Calculated properties

When an O atom (bonded to 2 Si at 1.64 Å with an angle of 142°; 2.1 Å from the defect's centre; at the Si/SiO2 interface at the channel's lower face) at a Si dangling bond (backed by two Si and one O) with added Cl (charge 0; 0.4 Å into the amorphous SiO2 from the Si/SiO2 interface at the channel's lower face) in a stack of La-doped HfO2/SiO2/Si(001) is calculated with HSE06 ΔSCF (remark: atoms' shifts narrowly missed their lab check; one small model of the interface), the O 1s core-level shift (CLS) referenced to the same atom in the defect-free cell is 0.06 eV. When an O atom (neighbours Ga at 1.82 Å (which has 4 O), In at 2.04 Å (5 O), In at 2.19 Å (6 O)) in amorphous indium-gallium oxide (2:1 In:Ga) (melt-quench model no. 4, without defects) is calculated with r2SCAN ΔSCF (remark: not checked against measurements; a learned potential made the glass), the ΔE_B(O 1s) with respect to the pristine-film O average is -0.37 eV. When an O atom (neighbours Ga at 1.82 Å (which has 4 O), Ga at 1.86 Å (3 O), Zn at 1.95 Å (3 O); 2.93 Å from the defect) at an O vacancy (charge 0; the missing O was bonded to 3 Ga; nearest metals Ga at 1.4 Å, Ga at 1.6 Å, Ga at 2.6 Å, Ga at 3.3 Å and Ga at 3.3 Å) in amorphous Ga-Zn oxide (Ga:Zn = 5:1) is calculated with LAK ΔSCF on r2SCAN geometries (remark: not checked against measurements; a learned potential made the glass; includes a lasting rearrangement of the glass), the ΔE_B(O 1s) with respect to the pristine-film O average is -0.20 eV. When an O atom (neighbours Zn at 1.92 Å (which has 3 O), Zn at 2.01 Å (4 O), Zn at 2.05 Å (4 O), Zn at 2.07 Å (6 O); 2.24 Å from the defect) at an O vacancy with one H 3.2 Å away (charge -1; as H on metal; the missing O was bonded to 4 Zn; the metals nearest to the vacant site are Zn at 1.5 Å, Zn at 1.6 Å, Zn at 2.0 Å, Zn at 2.7 Å and Zn at 3.2 Å) in amorphous indium-zinc oxide (1:3 In:Zn) is calculated with HSE06 ΔSCF on r2SCAN geometries (remark: not checked against measurements; a learned potential made the glass; it may ionize in a larger cell; metals trap two of the electrons, and in HSE06 such forms are almost never as stable as charge +1; without the cell's charged background, about 0.2 eV higher per unit of positive charge), the ΔE_B(O 1s) with respect to the pristine-film O average is -0.69 eV. We ran HSE06 ΔSCF on r2SCAN geometries on a gallium substitutional on indium paired with an indium vacancy in c-indium(III) oxide (charge -1, on the In site with 6 O at 2.13 to 2.23 Å, atom: O with 1 O at 1.50 Å and 2 In at 2.26 to 2.29 Å, 1.9 Å from the defect) (remark: such values missed their lab check) and found that its O 1s core-level shift relative to the perfect crystal is 1.11 eV. When an O atom (bonded to 4 Hf at 2.06 to 2.44 Å; 4.2 Å from the defect's centre; 4.1 Å into the amorphous HfO2 from the other interface) at an O vacancy (charge +2; 6.2 Å into the amorphous HfO2 from the interface) in a stack of non-crystalline HfO2 on top of a single WS2 monolayer is calculated with PBEsol ΔSCF on HSE06+D3(BJ) geometries (remark: atoms' shifts narrowly missed their lab check; one small model of the interface; includes a wider rearrangement of the stack), the O 1s CLS vs. mean BE inside defect-free a-HfO2 is 0.62 eV, the initial-state part of ΔE_B(O 1s) w.r.t. the mean E_B of interior sites in amorphous HfO2 with the defect absent is 0.62 eV and the screening contribution to the O 1s binding-energy shift with respect to the average inside the a-HfO2 without the defect is 0.00 eV. We ran r2SCAN ΔSCF on a silicon substitutional on aluminum paired with an aluminum vacancy in rhombohedral LAO (charge -2, atom: O with 1 Al at 1.81 Å and 4 La at 2.40 to 2.71 Å, 2.0 Å from the defect) (remark: such values missed their lab check) and found that its O 1s core-level shift relative to the perfect crystal is -1.07 eV, its O 1s initial-state CLS vs. defect-free bulk is -0.90 eV and its final-state contribution to the O 1s core-level shift relative to the perfect crystal is -0.17 eV. We ran HSE06 ΔSCF on r2SCAN geometries on Ca on Ga's site next to Ti on Ga's site in beta-Ga2O3 (C2/m) (charge 0, on the Ga site with 6 O at 1.94 to 2.07 Å, atom: O with 1 Ti at 1.81 Å, 1 Ga at 1.85 Å and 1 Ca at 2.26 Å, 1.8 Å from the defect) (remark: such values missed their lab check) and found that its O 1s core-level shift relative to the same site in the perfect crystal is 0.10 eV and its O 1s core-level binding energy shift relative to the average over O sites in the perfect crystal is -0.13 eV. When Zr on La's site next to a vacancy of La in hexagonal La2O3 (P-3m1) (charge -2, atom: O with 3 La at 2.29 to 2.33 Å, 2.5 Å from the defect) is calculated with HSE06 ΔSCF on r2SCAN geometries (remark: such values missed their lab check), the O 1s core-level shift relative to the same site in the perfect crystal is -0.64 eV and the O 1s core-level binding energy shift relative to the average over O sites in the perfect crystal is -0.51 eV. When an O atom (neighbours Ga at 1.84 Å (which has 4 O), Ga at 1.85 Å (4 O), Ga at 2.01 Å (5 O)) in amorphous gallium-zinc oxide (1:1 Ga:Zn) (melt-quench model no. 4, without defects) is calculated with HSE06 ΔSCF on r2SCAN geometries (remark: not checked against measurements; a learned potential made the glass), the ΔE_B(O 1s) with respect to the pristine-film O average is 0.43 eV. We ran PBEsol ΔSCF on HSE06 geometries on an O atom (bonded to 1 H at 0.96 Å and 2 Ga at 1.86 to 1.99 Å; bonded to the added H; 3.7 Å into the amorphous InGa3Zn2O8 from the interface) at an O vacancy with added H (charge +3; 4.2 Å into the amorphous InGa3Zn2O8 from the interface) in a stack of a-HfO2 on a-InGa3Zn2O8 (remark: atoms' shifts narrowly missed their lab check; one small model of the interface; includes a wider rearrangement of the stack; atoms move off their sites; the passivant doesn't stay bonded at the defect) and found that its O 1s CLS vs. mean BE inside defect-free a-InGa3Zn2O8 is 1.82 eV, its initial-state part of ΔE_B(O 1s) w.r.t. the mean E_B of interior sites in amorphous InGa3Zn2O8 with the defect absent is 0.95 eV and its screening contribution to the O 1s binding-energy shift with respect to the average inside the a-InGa3Zn2O8 without the defect is 0.87 eV. When a silver substitutional on titanium in rutile titanium dioxide (P42/mnm, #136) (charge -3, atom: O with 2 Ti at 1.82 to 1.85 Å and 1 Ag at 2.27 Å, 2.3 Å from the defect) is calculated with r2SCAN ΔSCF (remark: such values missed their lab check), the O 1s core-level shift relative to the perfect crystal is -0.30 eV, the O 1s initial-state CLS vs. defect-free bulk is -0.17 eV and the final-state contribution to the O 1s core-level shift relative to the perfect crystal is -0.13 eV. We ran LAK ΔSCF on r2SCAN geometries on an O atom (bonded to 2 Hf at 2.08 Å and 2 Mo at 2.27 to 2.41 Å; 2.4 Å from the defect's centre; 1.9 Å into the monoclinic HfO2(010) from the electrode's outer plane) at an O vacancy (4.3 Å into the monoclinic HfO2(010) from the electrode's outer plane) in a stack of Mo(110)/m-HfO2(010)/Mo(110) (+5.6 O/nm²) (remark: atoms' shifts narrowly missed their lab check; one small model of the interface; a lower structure may be missing) and found that its O 1s core-level shift (CLS) referenced to the same atom in the defect-free cell is -0.02 eV. When an O atom (bonded to 3 Al at 1.77 to 1.87 Å; 2.4 Å from the defect's centre; 5.3 Å into the amorphous Al2O3 from the other interface) at an O vacancy (charge 0; 5.2 Å into the amorphous Al2O3 from the interface) in a stack of a-Al2O3 on a-InGa3Zn2O8 is calculated with HSE06 ΔSCF (remark: atoms' shifts narrowly missed their lab check; one small model of the interface), the O 1s core-level shift (CLS) referenced to the same atom in the defect-free cell is -0.04 eV. We ran PBEsol ΔSCF on r2SCAN+rVV10 geometries on an O atom (in Cl2OV; bonded to V, and to Hf of the surface) of the adsorbed product of the step O-H* + VOCl3 → O-VOCl2* + HCl on hydroxyl-covered monoclinic HfO2(-111) with OH densities of 2.3 nm⁻² (terminal) and 2.3 nm⁻² (bridging) (coverage = 0.76/nm2) (remark: not checked against measurements; the product may have lower forms) and found that its O 1s binding energy minus that of O bonded to V in gaseous VOCl3 is -2.66 eV. When an O atom (neighbours Ga at 1.88 Å (which has 5 O), Zn at 1.98 Å (4 O), In at 2.12 Å (6 O), Ga at 2.22 Å (5 O)) in a-In–Ga–Zn–O with cation ratio In:Ga:Zn = 3:2:1 (melt-quench model no. 4, without defects) is calculated with HSE06 ΔSCF on r2SCAN geometries (remark: not checked against measurements; a learned potential made the glass), the ΔE_B(O 1s) with respect to the pristine-film O average is -0.02 eV. We ran r2SCAN ΔSCF on O on N's site next to Si on B's site in h-BN (P63/mmc) (at the measured lattice, charge -2, atom: O with 2 B at 1.35 to 1.52 Å, part of the defect) (remark: such values missed their lab check) and found that its O 1s BE shift referenced to the oxygen-on-nitrogen defect with charge +1 is -7.05 eV, its initial-state contribution to the O 1s core-level shift relative to substitutional O on the N site in charge state +1 is -6.73 eV and its final-state contribution to the O 1s core-level shift relative to O on the N site in charge state +1 is -0.32 eV. When an O atom (of a hydroxyl; neighbours In at 2.20 Å (which has 6 O), In at 2.22 Å (6 O), In at 2.37 Å (6 O); H at 1.020 Å; 1.02 Å from the defect) at interstitial H (charge -1; as a hydroxyl; nearest metals In at 2.5 Å, In at 2.5 Å, In at 2.7 Å, Zn at 2.8 Å and In at 2.9 Å) in amorphous indium-zinc oxide (1:1 In:Zn) is calculated with HSE06 ΔSCF on r2SCAN geometries (remark: a learned potential made the glass; it may ionize in a larger cell; metals trap two of the electrons, and in HSE06 such forms are almost never as stable as charge +1; without the cell's charged background, about 0.2 eV higher per unit of positive charge), the ΔE_B(O 1s) with respect to the pristine-film O average is 0.90 eV. We ran LAK ΔSCF on r2SCAN geometries on a hydroxyl's O at interstitial H (charge -1; with two electrons trapped on metals) in low-density a-InGaZnO4 (ρ = 4.75 g/cm³) (remark: a learned potential made the glass; without the cell's charged background, about 0.2 eV higher per unit of positive charge; some sites may ionize in a larger cell; some sites aren't minima in HSE06; some sites include a lasting rearrangement of the glass; most sites are probably less stable than at charge +1) and found that its average O 1s binding energy shift of 34 sites with respect to the O average in the defect-free film is 1.21 eV, its minimum ΔE_B(O 1s) over 34 sites, referenced to the mean for O in the defect-free film is 0.03 eV and its O 1s BE shift vs. the defect-free film's O mean (highest of 34 sites) is 2.19 eV. When an O atom (neighbours Ga at 2.03 Å (which has 5 O), Zn at 2.03 Å (4 O), Zn at 2.07 Å (4 O), Zn at 2.12 Å (4 O)) in amorphous gallium-zinc oxide (1:5 Ga:Zn) (melt-quench model no. 6, without defects) is calculated with r2SCAN ΔSCF (remark: not checked against measurements; a learned potential made the glass), the ΔE_B(O 1s) with respect to the pristine-film O average is -0.03 eV. When an O atom (bonded to 1 Zn at 1.96 Å and 2 In at 2.09 to 2.11 Å; 1.5 Å from the defect's centre; 2.3 Å into the amorphous InGaZnO4 from the interface) at a Ga vacancy with added H (charge -2; 3.0 Å into the amorphous InGaZnO4 from the interface) in a stack of amorphous SiO2 on amorphous InGaZnO4 is calculated with HSE06 ΔSCF (remark: atoms' shifts narrowly missed their lab check; one small model of the interface; includes a wider rearrangement of the stack), the O 1s core-level shift (CLS) referenced to the same atom in the defect-free cell is -0.39 eV. We ran HSE06 ΔSCF on r2SCAN geometries on a lanthanum substitutional on hafnium paired with a silicon-on-hafnium antisite defect in hafnon (hafnium silicate) (charge -1, atom: O with 1 Si at 1.60 Å and 1 Hf at 2.11 Å, 2.7 Å from the defect) (remark: such values missed their lab check) and found that its O 1s core-level shift relative to the perfect crystal is -1.41 eV. We ran r2SCAN ΔSCF on HSE06 geometries on an O atom (bonded to 2 Si at 1.61 to 1.63 Å with an angle of 137°; 4.7 Å from the defect's centre; 5.3 Å into the amorphous SiO2 from the interface at the C face (000-1) of 4H-SiC) at an O vacancy (charge 0; 2.5 Å into the amorphous SiO2 from the interface at the C face (000-1) of 4H-SiC) in a stack of 4H-SiC slab with SiO2-covered polar surfaces (remark: atoms' shifts narrowly missed their lab check; one small model of the interface) and found that its O 1s core-level shift (CLS) referenced to the same atom in the defect-free cell is -0.04 eV. We ran HSE06 ΔSCF on r2SCAN geometries on Al on Zr's site next to Y on Zr's site in monoclinic ZrO2 (P21/c) (charge -2, atom: O with 1 Al at 1.87 Å, 1 Zr at 2.08 Å and 1 Y at 2.25 Å, 1.9 Å from the defect) (remark: such values missed their lab check) and found that its O 1s core-level shift relative to the same site in the perfect crystal is -0.88 eV and its O 1s core-level binding energy shift relative to the average over O sites in the perfect crystal is -1.13 eV.